DFT results

Crystal  Case  Theory  Remark  Rice-Wang embrittlement energy per solute atom, signed negative for embrittlers and positive for cohesion enhancers, solute ending up on the NiAl fracture surface [eV]
S on the Ni site at the coincidence interface between NiAl(110) and Si-terminated 3C-SiC(111)  interfacial solute density of one atom per 1.16 nm², 10:14 surface cells in coincidence at 10.9°, SiC side strained by 1.4% and -0.6%  DFT (PBEsol)  the same calculation in r2SCAN missed its lab check; an idealized interface, with no sites tried inside the SiC  -1.00